First-principles data

Crystal & Space group & Functional & Field gradient Vzz (Se) [×10²¹ V/m²] & Field gradient's asymmetry (Se) & Field gradient Vzz (S) [×10²¹ V/m²] & Field gradient's asymmetry (S) & Quadrupole coupling size (S) [MHz] & Highest NQR line (S) [MHz] \\
\hline
monoclinic ordered FrAgSe0.5S0.5 & P21/m & r2SCAN+rVV10 & -16.6 & 0.68 & -7.96 & 0.46 & 13.4 & 6.91 \\